Simulation summary

[PBEsol+D3] CsKS2 [P-62m] (remark: doubtful: it includes the strain energy of another functional's geometry): mixing enthalpy with respect to P-62m KS and P-62m CsS = 16.62 meV atom⁻¹